DFT results

With rev-vdW-DF2, we obtain for the bond scission CH3OH(a) → CH3O(a) + H(a) on Mo(321) with an ethylbenzene adlayer of 1.2 molecules/nm² (1.67 nm² cell, PhEt: ethylbenzene) (remark: this method missed its lab check on clean surfaces' barriers) an intrinsic activation energy of the surface step, from the adsorbed reactant of 0.25 eV and a reverse activation energy relative to the separately adsorbed products of 2.10 eV.
Calculations on the elementary step SiI3CH3* → CH3* + SiI3* over Mo/Si-terminated MoSi2(110) (tetragonal phase) with r2SCAN+rVV10//rev-vdW-DF2 (remark: the same calculation in rev-vdW-DF2 missed its lab check; a much lower path may exist) yield an intrinsic activation energy of the surface step, from the adsorbed reactant of 1.98 eV and an apparent activation energy relative to the gas-phase reactant of -0.84 eV.
Calculations on SiCl2F2* → SiCl2F* + F* on Si-terminated ZrSi2(021) (c < a < b) with r2SCAN+rVV10//rev-vdW-DF2 (remark: the same calculation in rev-vdW-DF2 missed its lab check; DFT didn't follow the whole path) yield an intrinsic activation energy of the surface step, from the adsorbed reactant of 0.57 eV and an apparent activation energy relative to the gas-phase reactant of 0.24 eV.
With RPBE//rev-vdW-DF2, we obtain for CH3CCHNCH3* → CH3NCHCCH2* + H* on Al/Cu-terminated θ-CuAl2(101) (remark: the surface itself rearranges) an intrinsic activation energy of the surface step, from the adsorbed reactant of 1.41 eV.